Simulation summary

When Mn₆Ta₇Si₈ [P2/m, no. 10] is calculated with PBE, the unit cell dimension a is 9.966 Å, the length of lattice vector b is 3.464 Å, the lattice parameter c is 9.972 Å and the conventional unit-cell parameter β is 119.9 degrees.
We ran PBEsol on Al₂AsSb [Cm, no. 8] (+1.6% biaxial strain parallel to (100)) and found that its unit cell dimension a is 21.65 Å, its length of lattice vector b is 4.259 Å, its lattice parameter c is 7.369 Å, its D_calc is 3.907 g/cm³, its mean nearest-neighbour distance is 2.540 Å and its shortest Sb nearest-neighbour distance is 2.625 Å.
When GeC (germanium carbide) [P6₃/mmc, no. 194] is calculated with PBE+D3(BJ), the unit cell dimension a is 3.225 Å, the lattice parameter c is 7.817 Å, the D_calc is 3.991 g/cm³, the mean nearest-neighbour distance is 1.862 Å and the d_min(Ge–any atom) is 1.862 Å.
We ran PBEsol on Bi₂In₂Pd₃Co₃ [Pmm2, no. 25] and found that its unit cell dimension a is 4.385 Å, its length of lattice vector b is 5.299 Å, its lattice parameter c is 7.612 Å, its D_calc is 10.74 g/cm³ and its mean nearest-neighbour distance is 2.528 Å.
We ran PBE on NaLaZr2O6 [I-42m] (-1% biaxial strain in the (001) plane) and found that its unit cell dimension a is 5.669 Å, its lattice parameter c is 8.421 Å, its D_calc is 5.404 g/cm³, its mean nearest-neighbour distance is 2.183 Å, its shortest Na nearest-neighbour distance is 2.675 Å and its longest Na bond length in the first coordination shell is 2.834 Å.
When AlGaIn₂O₆ [R3, no. 146] is calculated with PBEsol, the unit cell dimension a is 5.209 Å, the lattice parameter c is 13.59 Å, the D_calc is 6.587 g/cm³, the mean nearest-neighbour distance is 1.958 Å, the shortest Al nearest-neighbour distance is 1.893 Å and the longest Al bond length in the first coordination shell is 1.994 Å.
When CdGeS₂ [I4/mcm, no. 140] (uniaxially strained by +0.75% along [001]) is calculated with PBE+D3(BJ), the unit cell dimension a is 8.270 Å, the lattice parameter c is 5.879 Å, the D_calc is 4.116 g/cm³, the mean nearest-neighbour distance is 2.449 Å, the shortest Cd nearest-neighbour distance is 2.939 Å and the longest Cd bond length in the first coordination shell is 2.939 Å.
We ran PBEsol on a two-dimensional structure of B₃P₂N and found that its unit cell dimension a is 5.154 Å, its mean nearest-neighbour distance is 1.592 Å and its z_max − z_min of the atomic positions is 0.000 Å.
When Sn₃MgO₄ [P4mm, no. 99] (1.5 GPa) is calculated with rev-vdW-DF2, the unit cell dimension a is 3.857 Å, the lattice parameter c is 9.055 Å, the D_calc is 5.480 g/cm³, the mean nearest-neighbour distance is 2.140 Å, the shortest O nearest-neighbour distance is 1.980 Å and the longest O bond length in the first coordination shell is 2.266 Å.
We ran PBEsol on WTaZrC₃ [P3m1, no. 156] and found that its unit cell dimension a is 3.162 Å, its lattice parameter c is 7.750 Å, its D_calc is 12.18 g/cm³ and its mean nearest-neighbour distance is 2.214 Å.
When Al5PAs4 [I-4] is calculated with PBEsol, the unit cell dimension a is 8.914 Å, the lattice parameter c is 5.638 Å, the D_calc is 3.452 g/cm³, the mean nearest-neighbour distance is 2.417 Å, the shortest As nearest-neighbour distance is 2.454 Å and the longest As bond length in the first coordination shell is 2.460 Å.
In experiments on Li2S (antifluorite, Fm-3m) at ambient pressure, a = 5.708 Å. When Li2S [Fm-3m] (at 4 GPa) is calculated with PBEsol (remark: doubtful), the unit cell dimension a is 5.544 Å and the mean nearest-neighbour distance is 2.401 Å.
When Zn₆S₅Se [P3m1, no. 156] (-3% biaxial strain parallel to (0001)) is calculated with PBEsol, the unit cell dimension a is 3.700 Å, the lattice parameter c is 19.12 Å, the D_calc is 4.628 g/cm³, the mean nearest-neighbour distance is 2.298 Å, the shortest Se nearest-neighbour distance is 2.365 Å and the longest Se bond length in the first coordination shell is 2.421 Å.
We ran PBEsol on Ag2In2Si [Cm] and found that its unit cell dimension a is 9.238 Å, its length of lattice vector b is 4.116 Å, its lattice parameter c is 6.528 Å, its D_calc is 8.043 g/cm³, its mean nearest-neighbour distance is 2.786 Å and its conventional unit-cell parameter β is 128.0 degrees.
When Ru5Rh [Pmm2] (-1% biaxial strain in the (001) plane) is calculated with PBE, the unit cell dimension a is 2.695 Å, the length of lattice vector b is 12.76 Å, the lattice parameter c is 4.749 Å, the D_calc is 12.37 g/cm³, the mean nearest-neighbour distance is 2.634 Å and the shortest Ru nearest-neighbour distance is 2.622 Å.
When AlP (F-43m) is measured, a = 5.45 Å (zincblende, 298 K) and the density is 2.4 g/cm³ (cubic, 300 K). When B3 aluminum monophosphide is calculated with PBE, the unit cell dimension a is 5.506 Å, the D_calc is 2.306 g/cm³, the mean nearest-neighbour distance is 2.384 Å, the shortest Al nearest-neighbour distance is 2.384 Å and the longest Al bond length in the first coordination shell is 2.384 Å.